Calculated properties

At the rev-vdW-DF2 level, C$_{18}$H$_{14}$O$_{2}$S$_{2}$ (space group #2) (pressurized to 4 GPa) shows a calculated electronic band gap of 0.5 eV.
According to GGA-PBEsol, RbAlAsH (space group #186) has a C33 of 50.96 GPa, a C44 of 22.46 GPa, a Poisson's ratio (Voigt–Reuss–Hill average) of 0.234, a longitudinal sound speed in the polycrystalline material of 4.424 km s⁻¹, a polycrystalline transverse sound velocity of 2.606 km s⁻¹ and an elastic Debye temperature θ$_{D}$ of 302.8 K.
At the HSE level, MgPt$_{5}$Al$_{4}$ (space group #123) shows a calculated electronic band gap of 0.0 eV.
At the vdW-DF level, NiGeS$_{3}$ (space group #162) (remark: doubtful) shows a mean density of states in a window of roughly ±0.2 eV centred on E$_{F}$ of 0.529 states/eV per atom.